DFT results

At the HSE06 hybrid DFT level, AgScSnO₄ [No. 82] shows a me* of 0.55 m_e.
According to r2SCAN meta-GGA, LaScGe₂O₇ [No. 5] (remark: doubtful) has a directional harmonic mean hole mass ⟨1/mh*⟩⁻¹ of 1.704 m_e.
According to r2SCAN meta-GGA, TiMo2Sn [Ama2] has an enthalpy of formation of -0.19 eV per atom.
According to SevenNet-0 (machine-learned potential), ordered Ge₁.₅Si₁.₅C [No. 25] (at 1.5 GPa) (remark: doubtful: it relaxed to a cell whose proportions differ from the given one's by over 8%) has a volume of 15.6 Å^3/atom.
At the PET-MAD-S 1.6 (machine-learned potential) level, PtSnS [No. 29] shows a bulk modulus K of 115 GPa.
At the DFT (PBEsol) level, Hf₂MoN [No. 71] shows an enthalpy of formation of -0.72 eV per atom.
According to HSE06 hybrid DFT, Cd4HgSe2Te3 [R3m] has a calculated min. direct gap of 0.721 eV.
At the PBEsol+D3 level, Ba₃Sb₂O₈ [No. 166] (+2.4% biaxial strain in the (0001) plane) shows a strain energy of 6.633 meV/atom and a mean in-plane normal stress in the tension-positive convention of 2.502 GPa.
According to r2SCAN meta-GGA, Rb₂MgI₃Cl [No. 71] has an enthalpy of formation of -1.79 eV per atom.
According to CHGNet 0.3.0 (machine-learned potential), Pb₃SeTe₂ [No. 164] has a lowest optical phonon frequency at Γ (imaginary shown as negative) of 11.12 cm⁻¹.
At the DFT (PBEsol) level, MgAgAs-type TiPtGe shows a volume of 17.2 Å^3/atom.
According to r2SCAN+rVV10, Al4C2SSe [I-4] (remark: doubtful: it includes the strain energy of another functional's geometry) has an enthalpy of formation of -0.68 eV per atom.
According to DFT (PBEsol), Ag₂Te [No. 19] (remark: without LO-TO splitting) has a maximum zone-center phonon frequency (no LO-TO splitting) of 169 cm⁻¹.
According to r2SCAN meta-GGA, CaBi₂S₃O [No. 8] has an enthalpy of formation of -1.16 eV per atom.
At the PET-OMat-S (machine-learned potential) level, VCoAs [No. 129] shows a bulk modulus K of 135 GPa.
According to PET-MAD-S 1.6 (machine-learned potential), CsYSTe [No. 160] has a volume of 33.9 Å^3/atom.
At the PET-MAD-S 1.6 (machine-learned potential) level, SrMgPtGe₂ [No. 119] shows an enthalpy of formation of -0.70 eV per atom.
At the PET-MAD-S 1.6 (machine-learned potential) level, Be₂Sn₂P₃Bi [No. 5] shows a G_VRH of 41.51 GPa, an isotropic Young's modulus in the Voigt–Reuss–Hill (VRH) scheme of 103.0 GPa, a Poisson's ratio (Voigt–Reuss–Hill average) of 0.241, a speed of sound (longitudinal, polycrystalline) of 4.828 km s⁻¹, a polycrystalline transverse sound velocity of 2.822 km s⁻¹ and a θD from elastic constants of 331.5 K.
According to r2SCAN meta-GGA, MgScRhSn [No. 216] has an electronic density of states near the Fermi level (within about 0.2 eV) of 0.508 states/eV per atom, an orientationally averaged unscreened plasma frequency of 5.483 eV and a ρ0λ averaged over transport directions of 10.84 10⁻¹⁶ Ω m².
At the DFT (PBEsol) level, B11 TiAg [P4/nmm] (+3.6% shear strain between [100] and [001]) shows a lowest optical phonon frequency at Γ (imaginary shown as negative) of 93.36 cm⁻¹.
At the r2SCAN meta-GGA level, LaAuGa₂ [No. 166] (+3% biaxial strain in the (0001) plane) (remark: without LO-TO splitting) shows a maximum zone-center phonon frequency (no LO-TO splitting) of 161 cm⁻¹.
According to PET-OMat-S+D3(BJ) (machine-learned potential), Al₂S₃ [No. 109] has an ω_max(Γ) of the simulation cell of 536.3 cm⁻¹.
According to HISS, CrWPt₁₀ [No. 139] (remark: doubtful: it includes the strain energy of another functional's geometry) has a mixing enthalpy with respect to P4/mmm CrPt₅ and P4/mmm WPt₅ of 9.065 meV/atom.
At the HSE06 hybrid DFT level, La₇In [No. 225] shows a bulk modulus K of 28 GPa.